HfZr3CN3 (Pmmm), point defect Ti_Hf, 1/4 substitution; r²SCAN; lattice constant a 3.246 Å; lattice constant b 4.585 Å; lattice constant c 6.505 Å; mean distance from the doped site to its 6 nearest neighbours 2.265 Å; change in volume per atom -0.891 %
Bi13O20 (I23), neutral point defect V_O (3-fold site), simulation box of 33 atoms; r²SCAN (remark: doubtful: the average over energy may be far from the value at the Fermi level itself, and can even change the other way); density of states within about 0.4 eV of the Fermi level 0.084 states/eV per atom
Sc2GaN3 (Immm), neutral Ga-on-Sc antisite, 30-atom cell; PBE; calculated widest gap near the Fermi level 1.120 eV; calculated gap between filled and empty levels 1.120 eV
PdNiSi (Amm2), (010) surface plane, thickness t = 16.9 Å; PBEsol; surface energy 1.79 J/m²
Ba2Mg3Hf2Co2 (P2/m); PBE; density of states within about 0.4 eV of the Fermi level 0.831 states/eV per atom
HfZrO3S (Pmm2), neutral point defect V_S, 24-atom supercell, referenced to the pure elements; MACE-MPA-0 (machine-learned potential); formation energy 3.35 eV
Sc2Ni2Sn (P4/mbm); r²SCAN; density of states within about 0.2 eV of the Fermi level 0.609 states/eV per atom
ordered Mg0.2Zn0.8S (I-4), (100) surface plane, thickness t = 17.1 Å; PBEsol; electron affinity 4.46 eV
In2GaP2As (Imm2); PBE; formation energy -0.26 eV per atom
PbSn4SeTe4 (I4mm), (110) surface, 9.6 Å film; PBE; ionization potential 4.37 eV
ordered ZnS0.8Se0.2 (R3m); optB88-vdW; mean electron effective mass 0.16 electron masses
Sb2SSeTe, neutral Te vacancy (3-fold site) in a sheet, 20-atom cell; PBE0@PBE; calculated widest gap near the Fermi level 1.295 eV; calculated gap between filled and empty levels 1.295 eV